Calculated properties

At the r2SCAN+U level, Bi2V3(PO4)6 (P1, No. 1) shows a mean Bi Bader volume of 19.4 Å³, a mean V Bader volume of 7.1 Å³, a mean P Bader volume of 2.8 Å³ and a mean O Bader volume of 15.5 Å³.
According to r2SCAN+U+rVV10, CsZn2CrBr8 (R-3, No. 148) has a mean Cs Bader volume of 38.2 Å³, a mean Zn Bader volume of 13.8 Å³, a mean Cr Bader volume of 10.3 Å³ and a mean Br Bader volume of 34.2 Å³.
At the DFT-r2SCAN level, Sr3Zn2In4 (C2/m) shows a mean Sr Bader volume of 21.3 Å³, a mean Zn Bader volume of 25.1 Å³ and a mean In Bader volume of 35.8 Å³.
According to DFT-r2SCAN, CaSc3Pt4 (P4/mmm) has a mean Ca Bader volume of 13.2 Å³, a mean Sc Bader volume of 9.9 Å³ and a mean Pt Bader volume of 26.4 Å³.
According to r2SCAN+rVV10, ordered Ba0.75Sr0.25Te (Cmmm, No. 65) has a mean Ba Bader volume of 29.4 Å³, a mean Sr Bader volume of 21.7 Å³ and a mean Te Bader volume of 55.8 Å³.
According to r2SCAN+rVV10, K2CaThS4 (P2/m, No. 10) has a mean K Bader volume of 21.1 Å³, a mean Ca Bader volume of 13.6 Å³, a mean Th Bader volume of 21.0 Å³ and a mean S Bader volume of 35.0 Å³.
At the DFT-r2SCAN level, Sc2Fe5C4 (Fmmm) shows a mean Sc Bader volume of 10.5 Å³, a mean Fe Bader volume of 10.2 Å³ and a mean C Bader volume of 10.1 Å³.
At the DFT-r2SCAN level, LiAcIr2Ga2 (P-3m1, No. 164) shows a mean Li Bader volume of 3.2 Å³, a mean Ac Bader volume of 24.9 Å³, a mean Ir Bader volume of 27.9 Å³ and a mean Ga Bader volume of 15.4 Å³.
At the r2SCAN+rVV10 level, Fr2Pd3NpS6 (Fmmm, No. 69) shows a mean Fr Bader volume of 41.1 Å³, a mean Pd Bader volume of 19.5 Å³, a mean Np Bader volume of 18.6 Å³ and a mean S Bader volume of 26.6 Å³.
At the DFT-r2SCAN level, Ba3BiIr2O9 (C2/c, No. 15) shows a mean Ba Bader volume of 23.1 Å³, a mean Bi Bader volume of 15.7 Å³, a mean Ir Bader volume of 11.4 Å³ and a mean O Bader volume of 13.1 Å³.
At the DFT-r2SCAN level, La4ZnGaO (Cmcm, No. 63) shows a mean La Bader volume of 26.5 Å³, a mean Zn Bader volume of 34.4 Å³, a mean Ga Bader volume of 36.9 Å³ and a mean O Bader volume of 12.8 Å³.
According to DFT-r2SCAN, Hf3NiPd2Al3 (P-62m, No. 189) has a mean Hf Bader volume of 14.2 Å³, a mean Ni Bader volume of 24.6 Å³, a mean Pd Bader volume of 25.6 Å³ and a mean Al Bader volume of 10.5 Å³.
According to DFT-r2SCAN, CuZn5 (Cm) has a mean Cu Bader volume of 13.1 Å³ and a mean Zn Bader volume of 13.5 Å³.
At the r2SCAN+U level, K3Mn2O8 (C2/m, No. 12) shows a mean K Bader volume of 18.4 Å³, a mean Mn Bader volume of 7.1 Å³ and a mean O Bader volume of 16.3 Å³.
According to DFT-r2SCAN, Ti12MoSn3 (Pmmm, No. 47) has a mean Ti Bader volume of 14.1 Å³, a mean Mo Bader volume of 28.0 Å³ and a mean Sn Bader volume of 28.9 Å³.
According to DFT-r2SCAN, AuZn2 (Cmcm, No. 63) has a mean Au Bader volume of 20.6 Å³ and a mean Zn Bader volume of 12.4 Å³.